{"formula": "Hf", "sg": "P63/mmc, #194", "case": "migration of the Cr interstitial", "xc": "RPBE on r2SCAN geometries", "remark": "the same calculation in r2SCAN missed its lab check", "highest saddle-point energy relative to the substitutional solute [eV]": 1.80}
{"formula": "Zr", "sg": "P63/mmc, #194", "case": "migration of the Cr interstitial", "xc": "PBEsol on r2SCAN geometries", "remark": "the same calculation in r2SCAN missed its lab check", "highest saddle-point energy relative to the substitutional solute [eV]": 0.84}